[r2SCAN+rVV10] strontium nickel germanide (Sr2Ni5Ge3) in R-3m: spin polarization of the current (negative for minority spin) = 0.0 %, rms electron velocity at the Fermi level = 5.62 10⁵ m/s, ρλ = 12.7 10⁻¹⁶ Ω m², ρλ along the best axis = 8.5 10⁻¹⁶ Ω m², maximum directional plasma frequency ωp,max = 5.93 eV, largest minus smallest principal plasma frequency = 5.36 eV
[r2SCAN+rVV10] lithium calcium platinum nitride (LiCa2PtN2) in Pmmm: spin polarization of the current (negative for minority spin) = 0.0 %, rms electron velocity at the Fermi level = 8.62 10⁵ m/s, minimum plasma energy ħω_p over all directions = 0.44 eV, ρλ = 24.7 10⁻¹⁶ Ω m², ρλ along the best axis = 8.5 10⁻¹⁶ Ω m², max. plasma freq. = 7.06 eV
[DFT-r2SCAN] intermetallic LiAuAl2 in Fm-3m: spin polarization of the current (negative for minority spin) = 0.0 %, minimum plasma energy ħω_p over all directions = 4.75 eV, maximum directional plasma frequency ωp,max = 4.75 eV, ρλ = 20.6 10⁻¹⁶ Ω m², ρλ along the best axis = 20.6 10⁻¹⁶ Ω m², resistivity scaling figure of merit ρ0 × λ (worst axis) = 20.6 10⁻¹⁶ Ω m²
[r2SCAN+rVV10] potassium palladium hydride (K2PdH3) in Immm: spin polarization of the current (negative for minority spin) = 0.0 %, rms electron velocity at the Fermi level = 7.33 10⁵ m/s, minimum plasma energy ħω_p over all directions = 1.02 eV, ρλ = 34.0 10⁻¹⁶ Ω m², ρλ along the best axis = 15.0 10⁻¹⁶ Ω m², resistivity scaling figure of merit ρ0 × λ (worst axis) = 223.2 10⁻¹⁶ Ω m²
[DFT-r2SCAN] CrSi2-type WAl2: spin polarization of the current (negative for minority spin) = 0.0 %, minimum plasma energy ħω_p over all directions = 2.61 eV, maximum directional plasma frequency ωp,max = 2.73 eV, ρλ = 18.5 10⁻¹⁶ Ω m², ρλ along the best axis = 16.8 10⁻¹⁶ Ω m², resistivity scaling figure of merit ρ0 × λ (worst axis) = 23.0 10⁻¹⁶ Ω m²
[DFT-r2SCAN] intermetallic Y3Pt4 in R-3: spin polarization of the current (negative for minority spin) = 0.0 %, minimum plasma energy ħω_p over all directions = 2.73 eV, maximum directional plasma frequency ωp,max = 3.08 eV, ρλ = 27.9 10⁻¹⁶ Ω m², ρλ along the best axis = 24.4 10⁻¹⁶ Ω m², resistivity scaling figure of merit ρ0 × λ (worst axis) = 30.1 10⁻¹⁶ Ω m²
[DFT-r2SCAN] K2Lu3Zn6Ge4 in P-3m1: spin polarization of the current (negative for minority spin) = 0.0 %, minimum plasma energy ħω_p over all directions = 0.20 eV, maximum directional plasma frequency ωp,max = 3.65 eV, ρλ = 30.4 10⁻¹⁶ Ω m², ρλ along the best axis = 20.4 10⁻¹⁶ Ω m², rms electron velocity at the Fermi level = 4.76 10⁵ m/s
[r2SCAN+rVV10] thorium iridium platinum boride (ThIr2PtB2) in Cmmm: spin polarization of the current (negative for minority spin) = 0.0 %, rms electron velocity at the Fermi level = 7.42 10⁵ m/s, minimum plasma energy ħω_p over all directions = 3.41 eV, ρλ = 12.4 10⁻¹⁶ Ω m², ρλ along the best axis = 5.7 10⁻¹⁶ Ω m², resistivity scaling figure of merit ρ0 × λ (worst axis) = 30.3 10⁻¹⁶ Ω m²
[DFT-r2SCAN] cadmium tantalum sulfide (CdTaS2) in P6_3/mmc: spin polarization of the current (negative for minority spin) = 0.0 %
[r2SCAN+rVV10] rubidium hafnium selenide (RbHfSe2) in R-3m: spin polarization of the current (negative for minority spin) = 0.0 %
[r2SCAN+rVV10] lanthanum hydride (La2H5) in R-3m: spin polarization of the current (negative for minority spin) = 0.0 %, rms electron velocity at the Fermi level = 4.79 10⁵ m/s, minimum plasma energy ħω_p over all directions = 2.27 eV, ρλ = 29.7 10⁻¹⁶ Ω m², ρλ along the best axis = 25.2 10⁻¹⁶ Ω m², resistivity scaling figure of merit ρ0 × λ (worst axis) = 45.7 10⁻¹⁶ Ω m²
[r2SCAN+rVV10] lanthanum ruthenium iodide (La2Ru2I) in P6_3/mmc: spin polarization of the current (negative for minority spin) = -22 %, rms electron velocity at the Fermi level = 3.56 10⁵ m/s, minimum plasma energy ħω_p over all directions = 0.54 eV, ρλ = 57.3 10⁻¹⁶ Ω m², ρλ along the best axis = 39.9 10⁻¹⁶ Ω m², resistivity scaling figure of merit ρ0 × λ (worst axis) = 431.7 10⁻¹⁶ Ω m²
[DFT-r2SCAN] Na2LuZn3Ge3 in P3m1: spin polarization of the current (negative for minority spin) = 0.0 %, minimum plasma energy ħω_p over all directions = 3.00 eV, maximum directional plasma frequency ωp,max = 3.48 eV, ρλ = 27.6 10⁻¹⁶ Ω m², ρλ along the best axis = 26.6 10⁻¹⁶ Ω m², resistivity scaling figure of merit ρ0 × λ (worst axis) = 30.0 10⁻¹⁶ Ω m²
[DFT-r2SCAN] intermetallic Zr2Ni2Sn in P4/mbm: spin polarization of the current (negative for minority spin) = 0.0 %, minimum plasma energy ħω_p over all directions = 2.43 eV, maximum directional plasma frequency ωp,max = 5.34 eV, ρλ = 16.7 10⁻¹⁶ Ω m², ρλ along the best axis = 8.1 10⁻¹⁶ Ω m², resistivity scaling figure of merit ρ0 × λ (worst axis) = 36.1 10⁻¹⁶ Ω m²
[DFT-PBE] intermetallic Zr3In in I4/mmm: spin polarization of the current (negative for minority spin) = 0.0 %
[r2SCAN+rVV10] intermetallic Re2Cu8Al5 in I4/mmm: spin polarization of the current (negative for minority spin) = 0.0 %, rms electron velocity at the Fermi level = 7.58 10⁵ m/s, minimum plasma energy ħω_p over all directions = 1.95 eV, ρλ = 13.2 10⁻¹⁶ Ω m², ρλ along the best axis = 9.3 10⁻¹⁶ Ω m², resistivity scaling figure of merit ρ0 × λ (worst axis) = 81.9 10⁻¹⁶ Ω m²